ScGaN2 (R-3m); PET-OMAD-S+D3(BJ) (machine-learned potential); average volume per atom 10 A^3/atom
CoNiSi4 (R-3m), +1% uniaxial strain parallel to [1-100]; GFN1-xTB (tight binding); strain energy -0.139 meV atom⁻¹; uniaxial stress (+ tensile, − compressive) 0.314 GPa